DFT results

With r²SCAN ΔSCF on r²SCAN+rVV10 geometries, we obtain for a C atom (in CH3In; bonded to 3 H and In) of reacted InMe3 (split into CH3In (on Mo) and 2 × CH3 (on Mo)) on clean (110) surface of molybdenum (at a coverage of 0.89/nm²) (remark: not checked against measurements; other products may be lower; a charge-transfer final state, so the main line may lie higher) an EB(C 1s) + Φ(adsorbate-free surface) − EB(C 1s, C bonded to 3 H and In in gas-phase InMe3) of -1.15 eV and a final-state (screening) part of the C 1s shift (relative to C bonded to 3 H and In in gaseous InMe3, after adding the adsorbate-free surface's work function) of -2.03 eV.